compound	space group	case	functional	remark	result
aluminum nitride	-	B–Ge defect pair (B_Al–Ge_Al), charge 0, spin 1/2, about C1 symmetry, nucleus: N with 3 Al at 1.88 to 1.90 Å and 1 Ge at 1.95 Å, 1.95 Å from the atom with the most spin	PBEsol on HSE06 geometries	this charge is never the stable one	¹⁴N isotropic hyperfine coupling constant 32.2 MHz; nitrogen-14 anisotropic hyperfine parameter (A∥ − a)/2 2.72 MHz; C_Q(¹⁴N) 1.57 MHz; local spin population from Voronoi analysis 0.065 electrons
c-boron nitride	-	vacancy–H defect pair (V_B–Hᵢ), charge -1, spin 1/2, about Cs symmetry, nucleus: N with 3 B at 1.48 to 1.50 Å, 2.77 Å from the atom with the most spin, mean of 2 alike	HSE06	-	¹⁴N isotropic hyperfine coupling constant 9.30 MHz; nitrogen-14 anisotropic hyperfine parameter (A∥ − a)/2 4.36 MHz; C_Q(¹⁴N) -2.43 MHz; EFG asymmetry parameter η 0.07; local spin population from Voronoi analysis 0.075 electrons; s-orbital spin population in the atom's PAW sphere 0.004 electrons
Si2N2O	Cmc21	F on O's site next to N on O's site, charge +1, spin 1/2, about Cs symmetry, nucleus: N with 3 Si at 1.68 to 1.74 Å, 2.64 Å from the atom with the most spin, mean of 2 alike	HSE06	-	¹⁴N isotropic hyperfine coupling constant 8.71 MHz; nitrogen-14 anisotropic hyperfine parameter (A∥ − a)/2 2.58 MHz; C_Q(¹⁴N) -1.85 MHz; EFG asymmetry parameter η 0.19; local spin population from Voronoi analysis 0.044 electrons; s-orbital spin population in the atom's PAW sphere 0.004 electrons
gallium(III) nitride	-	Pt in an interstitial position, charge +3, spin 1/2, about C1 symmetry, nucleus: N with 4 Ga at 1.96 to 2.03 Å and 1 Pt at 2.39 Å, 2.39 Å from the atom with the most spin	HSE06	this charge is never the stable one	¹⁴N isotropic hyperfine coupling constant 38.1 MHz; nitrogen-14 anisotropic hyperfine parameter (A∥ − a)/2 11.5 MHz; local spin population from Voronoi analysis 0.220 electrons; s-orbital spin population in the atom's PAW sphere 0.015 electrons; l = 1 component of the spin population in the atom's PAW sphere 0.156 electrons
beta-silicon nitride	-	Hf–O defect pair (Hf_Si–Oᵢ), charge -1, spin 1/2, about C1 symmetry, nucleus: N with 3 Si at 1.73 to 1.75 Å, 4.84 Å from the atom with the most spin	HSE06	this charge is never the stable one	¹⁴N isotropic hyperfine coupling constant 2.59 MHz; nitrogen-14 anisotropic hyperfine parameter (A∥ − a)/2 1.21 MHz; C_Q(¹⁴N) -2.38 MHz; EFG asymmetry parameter η 0.04; local spin population from Voronoi analysis 0.020 electrons; s-orbital spin population in the atom's PAW sphere 0.001 electrons
hexagonal lanthanum(III) oxide	-	N–Y defect pair (N_O–Y_La), charge 0, spin 1/2, on the O site with 6 La at a mean 2.73 Å, about Cs symmetry, nucleus: N with 1 Y at 2.69 Å, 5 La at 2.71 to 2.87 Å and 2 O at 3.05 Å, part of the defect and with the most spin	r2SCAN on HSE06 geometries	in a test radical the isotropic part was over 25% off the all-electron value	¹⁴N isotropic hyperfine coupling constant 38.2 MHz; nitrogen-14 anisotropic hyperfine parameter (A∥ − a)/2 36.0 MHz
carbon	Fd-3m, no. 227	N–N defect pair (N_C–N_C), charge +1, spin 1/2, about D3d symmetry, nucleus: N with 3 C at 1.48 Å, part of the defect and with the most spin, mean of 2 alike	PBEsol on HSE06 geometries	-	¹⁴N isotropic hyperfine coupling constant 81.2 MHz; nitrogen-14 anisotropic hyperfine parameter (A∥ − a)/2 23.6 MHz; C_Q(¹⁴N) -3.18 MHz; local spin population from Voronoi analysis 0.393 electrons